Computed values

Within r2SCAN, Tl3InS4 [I422] (remark: doubtful: the cell and its end members may not have kept one structure) is found to have an energy of mixing from TlS and InS in the I4/mcm structure of 118.5 meV/atom. Within optB86b-vdW, TlIn3S4 [I-42m] (remark: doubtful: the cell and its end members may not have kept one structure) is found to have an energy of mixing from TlS and InS in the I4/mcm structure of 95.87 meV/atom.